Zr$_{2}$RuZn$_{3}$ (space group R$\bar{3}$m) by r2SCAN → density of states within about 0.4 eV of the Fermi level 0.832 states/eV per atom
La$_{2}$YNi$_{2}$B$_{2}$N$_{3}$ (space group I4/mmm) by PBEsol → bulk modulus 168 GPa
Zr$_{2}$Zn$_{3}$Ga$_{3}$ (space group Pmmm), substitutional silicon on the gallium site (next to 2 Ga, 6 Zn and 4 Zr), 1 in 12 by r2SCAN+SOC (remark: doubtful: it includes the strain energy of another functional's geometry) → substitution energy 0.30 eV
AuZn2Ga (space group P4/mmm) by PBEsol → elastic constant C13 81.85 GPa, elastic constant C33 246.4 GPa, elastic constant C44 46.69 GPa, Poisson's ratio (Hill average) 0.389
InGa7P2As6 (space group P1), neutral Ga vacancy (site 5 of 7), 32-atom cell, from the pure elements by PBEsol (remark: doubtful) → formation energy 3.54 eV
PdSnSe$_{3}$, substitutional bismuth on the selenium site (next to 3 Pd) in a sheet, 1 in 12 by HSE06 (remark: doubtful: it includes the strain energy of another functional's geometry) → substitution energy 0.02 eV
ilmenite-type nickel titanium oxide by N12-SX → calculated band gap 3.58 eV
Ca$_{2}$AgGa$_{5}$ (space group Cmcm) by r2SCAN → volume 20.5 Å³/atom
chalcopyrite zinc germanium diphosphide (space group I$\bar{4}$2d), substitutional bismuth on the zinc site, 1 in 10 by r2SCAN → lattice constant a 5.510 Å, lattice constant c 10.79 Å, mean distance from the doped site to its 4 nearest neighbours 2.739 Å, change in volume per atom 2.948 %
Hf$_{2}$CN (space group P4/nmm), (110)-oriented surface, 6.8 Å film by r2SCAN → work function 2.77 eV
SrMg8Zn4 (space group C2/m), neutral Mg vacancy (12-fold site), 26-atom cell by HSE06 → density of states within about 0.4 eV of the Fermi level 0.347 states/eV per atom
hexagonal Gd2O3 (space group P-3m1), Bi substituting for Gd, 1 in 12 by RS-DDH → calculated widest gap near the Fermi level 4.991 eV, calculated gap between filled and empty levels 4.991 eV, net spin moment of the cell 77 μB, largest spin moment on one atom 6.920 μB; vs experimental value: undoped Gd2O3 (cubic, Ia-3): band gap = 5.4 eV
TiSn$_{3}$S$_{2}$Se$_{6}$ (space group P3m1), substitutional scandium on the titanium site, 1 in 4 by LDA (remark: doubtful: it includes the strain energy of another functional's geometry) → substitution energy -1.08 eV
Ba$_{7}$BiSb$_{2}$O$_{2}$ (space group I4/mmm), neutral vacancy on the antimony sublattice, 24-atom cell, from the pure elements by optPBE-vdW (remark: doubtful: it includes the strain energy of another functional's geometry) → formation energy 3.98 eV
CsRbSe (space group P4/nmm) by evGW0@r2SCAN → calculated band gap 3.18 eV
Ba$_{6}$Ga$_{5}$N (space group R$\bar{3}$c), neutral oxygen interstitial, 24-atom cell by rev-vdW-DF2 (remark: doubtful: the average over energy may be far from the value at the Fermi level itself, and can even change the other way) → density of states within about 0.4 eV of the Fermi level 0.383 states/eV per atom
NpAl$_{3}$ (space group Pm$\bar{3}$m), substitutional zirconium on the neptunium site, 1 in 8 by PBEsol (remark: not the ground state) → density of states within about 0.4 eV of the Fermi level 1.455 states/eV per atom, spin polarisation near the Fermi level 65.52 %, net spin moment of the cell 27.29 μB, largest spin moment on one atom 3.362 μB
Cd2HgTe3, (010) film, about 14 Å thick ({110} on the underlying cubic axes), with S for the outermost Te by PBEsol → ionization energy 5.24 eV
MgZr3Ir2NiAl2 (space group Amm2) by PBEsol+DMFT → largest lasting moment of a d shell in the paramagnet 0.011 μB, largest instantaneous moment of a d shell 0.930 μB, mass enhancement of the quasiparticles 1.019
PtAu3 (space group P-6m2), (11-20) surface, 8.4 Å film by r2SCAN+SOC (remark: doubtful) → density of states within about 0.2 eV of the Fermi level 0.429 states/eV per atom
Ca$_{4}$La (space group R$\bar{3}$m), (11$\bar{2}$0)-oriented surface, 7.6 Å film by PET-OMat-S (machine-learned potential) → surface energy 0.50 J/m2
ordered Hg$_{0.4}$Zn$_{0.6}$S (space group Cm), substitutional gold on the zinc site (site 3 of 3), 1 in 9 by PET-MAD-S 1.6 (machine-learned potential) → substitution energy 2.75 eV
Ti2NiAs (space group P21/m), (001) surface, 13.1 Å film by HSE06 → density of states within about 0.2 eV of the Fermi level 0.603 states/eV per atom
CuTaVO$_{6}$ (space group P1) by PET-OMat-S (machine-learned potential) (remark: not the ground state; doubtful: the cell and its end members may not have kept one structure) → energy of mixing from CuV2O6 and CuTa2O6 in the P-1 structure 23.83 meV/atom